rev-vdW-DF2 run on the reaction Ni(iPr-dad)2(g) + 19 O2(g) → Ni(s) + 12 CO2(g) + 4 HCN(g) + 14 H2O(g), iPr-dad: 1,4-diisopropyl-1,4-diazabutadiene (remark: this method missed its lab check, putting depositions too far uphill) finished: electronic energy change of the reaction, ΔE = -71.27 eV, Gibbs free energy of reaction at 200 °C and 1 bar partial pressure of each gas = -78.54 eV, Gibbs free energy of reaction at 300 °C and 1 bar partial pressure of each gas = -80.03 eV, Gibbs free energy of reaction at 400 °C and 1 bar partial pressure of each gas = -81.53 eV